{"compound": "monoclinic La2(SeO3)3", "space_group": "Cc", "method": "r²SCAN", "E_form [eV atom⁻¹]": -2.04, "experiment": "La2(SeO3)3 (Pnma): formation enthalpy = -2852.2 kJ/mol (298 K)"}
{"compound": "tetragonal HfZr2Pd", "space_group": "P4/nmm", "method": "r²SCAN", "Fermi velocity [10⁵ m/s]": 3.55}
{"compound": "triclinic Al4GeSe3S", "space_group": "P1", "method": "r²SCAN+rVV10", "theoretical smallest direct band-gap energy Eg,dir [eV]": 2.39}
{"compound": "cristobalite-type BPO4", "space_group": "I-4", "method": "HSE06", "total magnetic moment per atom [μ_B/atom]": 0.00}
{"compound": "Fe4AsTe3", "space_group": "P-43m", "system": "double counting: fixed, bands: r2scan, kelvin: 600", "method": "r²SCAN+DMFT at 600 K with a fixed double counting", "resistivity change with the assumed scattering rate scaled by 0.1 [%]": 3, "DMFT power factor in the paramagnetic state at 600 K [μW/(cm K²)]": 0.2, "κe(600 K) from paramagnetic DMFT [W/m·K]": 4.6}
{"compound": "tetragonal BaNbO2N", "space_group": "P4mm", "method": "HSE06", "theoretical smallest direct band-gap energy Eg,dir [eV]": 3.36, "ρ_calc [g/cc]": 6.26, "signed distance to the hull of all other phases (positive above) [meV/atom]": 20}
{"compound": "monoclinic CsMoBr4", "space_group": "P21/c", "method": "r²SCAN", "ρ_calc [g/cc]": 4.31, "signed distance to the hull of all other phases (positive above) [meV/atom]": 40, "atomisation energy per atom [eV atom⁻¹]": 3.17}
{"compound": "GaMo2ReO8", "space_group": "Cm", "method": "r²SCAN", "ρ_calc [g/cc]": 7.54, "signed distance to the hull of all other phases (positive above) [meV/atom]": 16, "atomisation energy per atom [eV atom⁻¹]": 5.67}
{"compound": "triclinic Cu2GeO3", "space_group": "P-1", "method": "r²SCAN", "ρ_calc [g/cc]": 5.87, "signed distance to the hull of all other phases (positive above) [meV/atom]": 128, "atomisation energy per atom [eV atom⁻¹]": 4.40, "N(EF) [per eV per atom]": 0.02}
{"compound": "AuSn2P3", "space_group": "Cc", "method": "r²SCAN", "theoretical bandgap energy [eV]": 0.00}
{"compound": "orthorhombic Cr4TiMoN6", "space_group": "Pmmn", "method": "r²SCAN", "total magnetic moment per atom [μ_B/atom]": 0.00}
{"compound": "tetragonal BaCaAl8", "space_group": "P4/mmm", "system": "spin-orbit: if heavy", "method": "r²SCAN with the coupling to phonons", "Sommerfeld coefficient γ (r2SCAN, SOC-corrected where applicable) [mJ/(mol K²)]": 8.14}